First-principles data

We ran rev-vdW-DF2 on the tetragonal AgBSe2 (1 1 0) surface (I-42d) (slab thickness = 10.0 Å) and found that its conduction band minimum below the vacuum level is 3.90 eV.

We ran rMS-RPBEl on a neutral Al antisite on the Cr site in hexagonal TiCrAlC (P-6m2) (vs. pure elements, 32 atoms/cell) (remark: doubtful: it includes the strain energy of another functional's geometry) and found that its formation enthalpy is -0.16 eV.

We ran SevenNet-0 (machine-learned potential) on the (101) surface of Li2O (P42/mnm) (10.0 Å film) and found that its surface energy per unit area is 0.69 J/m².

When substitutional La on the Sr site (site 3 of 3) in monoclinic Sr5CaZn6 (C2/m) (substituted fraction x = 1/15) is calculated with r2SCAN+SOC (remark: doubtful: it includes the strain energy of another functional's geometry), the substitution energy E_sub is -0.48 eV.

We ran PET-OMat-S (machine-learned potential) on Zr3Zn4In2 (C2/m) and found that its ΔEf is -0.29 eV atom⁻¹.

When monoclinic ZrNbO4F (C2/m) is calculated with mTASK (remark: doubtful), the CBM effective mass is 1.13 m_e.

When triclinic Na4MgSiGeSe6 (P1) is calculated with SevenNet-l3i5 (machine-learned potential), the arithmetic mean of the Voigt and Reuss shear moduli is 14.09 GPa, the VRH Young's modulus is 35.90 GPa, the highest zone-center phonon frequency of the computed cell is 404.8 cm^-1, the mixing energy relative to Na4MgSi2Se6 and Na4MgGe2Se6 in the C2 structure is 0.659 meV atom⁻¹, the Voigt-Reuss-Hill Poisson ratio ν_VRH is 0.274 and the speed of sound (longitudinal, polycrystalline) is 3.563 km/s.

When the rhombohedral SrIr2CuGa4 (11-20) surface (R-3m) (slab thickness = 8.5 Å) is calculated with r²SCAN, the average nearest-neighbor distance ⟨dNN⟩ is 2.577 Å, the vertical distance between the film's topmost and bottommost nuclei is 6.623 Å and the shortest nearest-neighbor distance is 2.450 Å.

When substitutional Br on the Se site in a sheet of Sn2Te2Se (substituted fraction x = 1/7) is calculated with HSE, the calculated occupied-unoccupied gap is 0.000 eV.

We ran PBEsol+D3(BJ) on the tetragonal Sr2Sb2Te (1 0 1) surface (I4/mmm) (slab thickness = 16.6 Å) and found that its calculated band gap is 0.00 eV.

We ran MS2 on LaY5As3P3 (Cm) and found that its density of states within about 0.4 eV of the Fermi energy is 0.099 states/eV per atom.

When the (100) surface of LaRhNiAl2 (P4/nmm) (6.4 Å film) is calculated with HSEsol, the workfunction is 3.74 eV.

We ran optB88-vdW on Li substituting for Cu in CuAu-ordered CuInS2 (P-4m2) (1 in 8) (remark: doubtful: it includes the strain energy of another functional's geometry) and found that its substitution energy E_sub is -1.92 eV.

We ran r2SCAN+rVV10+SOC on the orthorhombic ScIn2N3 (0 1 0) surface (Immm) (slab thickness = 4.6 Å) and found that its calculated min. direct gap is 0.921 eV.

We ran AM05 on A15 triniobium tin (Pm-3n) and found that its density of states within about 0.4 eV of the Fermi energy is 1.208 states/eV per atom.

When the monoclinic La2Ni2Ga (0 1 0) surface (C2/c) (slab thickness = 11.0 Å) is calculated with vdW-DF-C09 (remark: doubtful: it includes the strain energy of another functional's geometry), the surface energy per unit area is 1.58 J/m².

When tetragonal AgIn4 (I4/mmm) is calculated with r2SCAN+D4 (remark: doubtful: it includes the strain energy of another functional's geometry), the ΔEf is 0.01 eV atom⁻¹.

We ran r²SCAN on the tetragonal Ba2MnO4 (0 0 1) surface (I4/mmm) (slab thickness = 13.1 Å) (remark: not the ground state) and found that its average nearest-neighbor distance ⟨dNN⟩ is 2.157 Å, its vertical distance between the film's topmost and bottommost nuclei is 10.40 Å and its shortest nearest-neighbor distance is 1.885 Å.

When a neutral Al vacancy (site 1 of 2) in RuRh2NiAl4 (Amm2) (32-atom cell) is calculated with HSE, the density of states within about 0.4 eV of the Fermi energy is 0.144 states/eV per atom.

We ran PBEsol+DMFT on In substituting for Al (12-fold site) in CoAg2Al2 (I4mm) (1 in 10) and found that its largest lasting magnetic moment of any d shell in the paramagnetic regime is 0.476 μ_B and its max. instantaneous d moment is 1.422 μ_B.

We ran PET-OMat-S (machine-learned potential) on a neutral Ti antisite on the Al site (next to 8 Al and 4 Mo) in tetragonal Ti2MoAl5 (P4/mmm) (vs. pure elements, 32 atoms/cell) and found that its formation enthalpy is -0.76 eV.

When orthorhombic CuAgGa4As2Te4 (C222) is calculated with vdW-DF2, the mixing energy relative to CuGa2AsTe2 and AgGa2AsTe2 in the I-4m2 structure is 4.983 meV atom⁻¹.

When hexagonal Ti3Cu2In3 (P-62m) is calculated with optB86b-vdW, the total magnetic moment per atom is 0.07 μB per atom.

We ran HISS on triclinic NaFeSO4F (P-1) (remark: doubtful) and found that its calculated largest gap near EF is 5.984 eV.

When tetragonal Ga2Al (P4/mmm) is calculated with LDA, the density of states within about 0.4 eV of the Fermi energy is 0.379 states/eV per atom.

When the (110) surface of Pd2InGa (P4/mmm) (10.9 Å film) is calculated with HSE (remark: doubtful: it includes the strain energy of another functional's geometry), the surface energy per unit area is 0.90 J/m².

We ran HSE on a neutral Mn antisite on the Co site in orthorhombic MnCoB2 (Pmc21) (vs. pure elements, 32 atoms/cell) (remark: doubtful: it includes the strain energy of another functional's geometry) and found that its formation enthalpy is -0.01 eV.

When the cubic WCr (1 1 0) surface (Pm-3m) (slab thickness = 6.4 Å) is calculated with r²SCAN, the average nearest-neighbor distance ⟨dNN⟩ is 2.549 Å, the vertical distance between the film's topmost and bottommost nuclei is 4.173 Å and the shortest nearest-neighbor distance is 2.525 Å.

When the hexagonal SrHOBr (11-20) surface (P63mc) (slab thickness = 4.1 Å) is calculated with MS-PBEl, the calculated band gap is 4.81 eV.

We ran PBEsol+DMFT on substitutional Ca on the vanadium site in spinel MgV2O4 (Ca doping level: 25%) (remark: not the ground state) and found that its largest lasting magnetic moment of any d shell in the paramagnetic regime is 1.506 μ_B and its max. instantaneous d moment is 1.919 μ_B.

We ran PET-OMat-S (machine-learned potential) on the tetragonal Hf3Co2Cu (1 1 0) surface (P4/mmm) (slab thickness = 6.7 Å) and found that its surface energy per unit area is 1.49 J/m².

When AgSn5Sb4 (Fmmm) is calculated with BEEF-vdW, the density of states within about 0.4 eV of the Fermi energy is 0.495 states/eV per atom.